Calculated properties

| compound | space group | case | theory | electron affinity χ [eV] | observed |
|---|---|---|---|---|---|
| vacancy-ordered double perovskite Rb2PdCl6 | Fm-3m | (111) surface, 5.7 Å film | r²SCAN | 5.25 | - |
| zinc-blende magnesium telluride(110) | - | slab thickness = 20.7 Å | GGA-PBE | 3.39 | - |
| CeO2 | I41/amd | (001) surface, 5.9 Å film | GGA-PBE | 3.52 | CeO2 (Fm-3m): electron affinity = 4 eV (from conduction band minimum versus vacuum) |
| α-cristobalite-like carbon dioxide(100) | - | slab thickness = 10.2 Å | HSE03 | 3.69 | - |
| HfOS | P213 | (001) surface, 8.4 Å film | LDA | 3.17 | - |
| wurtzite boron phosphide(10-10) | - | slab thickness = 11.0 Å | GGA-PBEsol | 4.54 | - |
| anatase-type zirconium dioxide(110) | - | slab thickness = 5.6 Å | GGA-PBE | 2.66 | ZrO2 (phase not stated): electron affinity = 2.07 eV |
| AlO6ScY2(11-20) | R-3 | slab thickness = 8.2 Å | GGA-PBEsol | 2.38 | - |
| In5N2P3 | R3m | (11-20) surface, 7.8 Å film | r²SCAN | 4.50 | - |
| LiInO2 | I41/amd | (110) surface, 4.6 Å film | r²SCAN | 3.72 | - |
| AsIn6P3Sb2(010) | Cm | slab thickness = 19.5 Å | GGA-PBEsol | 4.36 | - |
| GaInO3(0001) | R-3 | slab thickness = 9.4 Å | PBE+D3 | 4.58 | - |